First-principles data

H adatom on hcp Ru(10-11), one per simulation cell, cut with its top layer 0.34 Å above the next, 105 Å² surface cell by LAK + Boltzmann transport (remark: the same calculation in r2SCAN missed its lab check) => diffuse scattering fraction 1 - p (0 for specular scattering) 0.564, resistivity increase due to surface scattering times film thickness, per surface, for thick films, averaged over the direction of current flow 5.07 μΩ cm nm, dρ/d(1/t) per surface in the thick-film limit, J ∥ [1-210] 4.46 μΩ cm nm, dρ/d(1/t) per surface in the thick-film limit, J ∥ [10-1-2] 5.67 μΩ cm nm, diffuse surface scattering cross section per defect 4.0 Å², ρt (defective) − ρt (clean), scaled to an areal defect density of 1 nm⁻² 0.36 μΩ cm nm
zincblende InP, O interstitial, neutral, 1e20 defects/cm³ by HSE06 (partly with r²SCAN force constants) + T-matrix and Boltzmann transport (remark: the same calculation in r2SCAN missed its lab check; rough, as an atom is too loosely held to be harmonic) => suppression of the phonon thermal conductivity at 300 K 63 %, increase in inverse thermal conductivity at 300 K 24 m K/kW
zircon-type HfO4Si, Sb on the Si site by HSE (remark: a charge may not be stable; the host's gap may be too narrow; this method missed its lab check) => transition level ε(+/0) measured from the VBM 3.95 eV, transition level ε(+/0) measured down from the CBM 3.26 eV, transition level ε(0/-) measured from the VBM 3.96 eV, transition level ε(0/-) measured down from the CBM 3.26 eV
bare TiO2 anatase (101), reaction Ti(acac)3* + Hacac(g) → Ti(acac)4* + H* (on O) at a top Ti atom (originally bonded to 5 O), 1.55 nm² cell by HSE06-D3(BJ)//r²SCAN+rVV10 (remark: not checked against measurements; a state may be metastable; crowded by its periodic images) => ΔE_uptake of the ligand -0.89 eV
aqueous [AsO2(OH)]²⁻ ion, trigonal pyramidal, singlet by B3LYP-D4/C-PCM with no outer waters => r(O–H) for the most positive H 0.971 Å, ZPVE 44.6 kJ mol⁻¹, coordination number of the As center 3
gaseous SeCl(hmds), hmds: bis(trimethylsilyl)amido by PBE0-D3(BJ) => μ 2.58 D, HOMO energy, E_HOMO -6.30 eV, calculated HOMO–LUMO gap 4.53 eV, ZPVE 605.2 kJ mol⁻¹, molar entropy under standard conditions of pressure, 298 K 585 J/(mol K), harmonic frequency of the strongest IR band 887 cm-1
InGaZnO4 (amorphous), H atom (of a hydroxyl; nearest O at 0.996 and 1.80 Å; its O has Ga at 1.96 Å (which has 5 O), Zn at 2.12 Å (4 O), In at 2.40 Å (5 O)) at interstitial H (charge +1; as a hydroxyl; nearest metals Ga at 2.5 Å, Zn at 2.6 Å, Zn at 2.7 Å, In at 2.7 Å and Zn at 3.1 Å) by LAK on r²SCAN geometries (remark: such values missed their lab check, which had only other elements; a learned potential made the glass) => quadrupolar coupling C_Q(²H) 0.205 MHz, ηQ 0.05
reaction Ir(MeCp)* → Ir(cyclo[C(CH2)CHCHCHCH])* + H* on Ir(211) by rev-vdW-DF2 => length of the breaking C-H bond in the transition state 1.41 Å, magnitude of the TS imaginary frequency with the slab atoms held fixed 846 cm-1, Bader charge on the adsorbate in the transition state (net) 0.27 e, ZPE correction to Ea,fwd -0.15 eV
gas-phase reaction Be(OtBu)2 → Be(OtBu) + OtBu by r²SCAN-D4//PBE0-D3(BJ) (remark: not checked against measurements) => ΔH_diss(298 K) of the bond 486.7 kJ mol⁻¹
the reaction CCCHO* → CHCC* + O* on Cu(111) by rev-vdW-DF2 => length of the breaking C-O bond in the transition state 2.08 Å, magnitude of the TS imaginary frequency with the slab atoms held fixed 261 cm-1, Bader charge on the adsorbate in the transition state (net) -1.47 e, ZPE correction to Ea,fwd -0.07 eV
[Co(CN)(H2O)5]+ in aqueous media, octahedral, quartet, ligand bound by 1 C; ligand, in any protonation state: cyanide by B3LYP-D4/C-PCM with no outer waters => r(O–H) for the most positive H 0.971 Å, ZPVE 339.1 kJ mol⁻¹, coordination number of the Co center 6
V_O + NH complex near the a-Al2O3/a-InGaZnO4 interface, 0.4 Å into the amorphous Al2O3 from interface 2 by HISS (remark: one site in one model; the passivant doesn't stay bonded at the defect; includes a wider rearrangement of the stack; an unsure charge correction; the same calculation in HSE06 missed its lab check) => +4/+3 trap level above the valence band edge of amorphous InGaZnO4 1.89 eV, +3/0 trap level above the valence band edge of amorphous InGaZnO4 2.41 eV
α-N4Si3, Bi on the Si site, on the 6c site with 4 N neighbours at a mean 1.74 Å by r²SCAN with HSE06 band edges + a polaron self-interaction correction (remark: a charge may not be stable; this method missed its lab check on levels) => ZPL position for electron capture by a center of charge 0 3.60 eV, lattice relaxation energy for electron capture by the 0 charge state 0.90 eV, average phonon energy for electron capture in charge state 0 90 meV, Huang–Rhys factor (lower bound) for electron capture in the 0 charge state 10.0, classical barrier for nonradiative electron capture in the 0 charge state 2.04 eV, emission FWHM at 300 K for electron capture in charge state 0 0.69 eV
Sc,Ta co-doped antipolar orthorhombic Pbca ZrO2 with 12.5% Sc and 12.5% Ta on the cation sites, stress-free, one quasi-random Zr24Sc4Ta4O64 cell by GGA-PBEsol (remark: not checked against measurements) => shortest cell edge in the pseudocubic setting 4.990 Å, middle pseudocubic lattice parameter 5.047 Å, long-axis lattice parameter of the pseudocubic cell 5.218 Å
adsorbed copper cluster of 6 atoms on clean GaN(10-10), lowest form found, unreacted with the surface by HSE06+D3(BJ)//r²SCAN+rVV10 (remark: the same calculation in r2SCAN+rVV10 missed its lab check) => energy gain per atom on clustering of isolated adatoms (positive if clustering is favorable) 0.71 eV, per-atom atomisation energy of the adsorbed cluster into gas-phase atoms, leaving the clean slab 2.86 eV, fragmentation energy into adsorbed clusters of 4 and 2 atoms 1.08 eV
clean TiSi2(001) with the C54 structure, reaction HfCl4 → HfCl3* + Cl* at a full inhibitor layer of aniline (bound by aniline → C6H6N* + H*; 4.5 per nm²), less one molecule per cell,, 1.57 nm² cell by optB88-vdW//r²SCAN+rVV10 (remark: not checked against measurements; the inhibitors move aside, over an unknown barrier; the slab has a lower form) => energy of the adsorbed products relative to the separated reactants -0.53 eV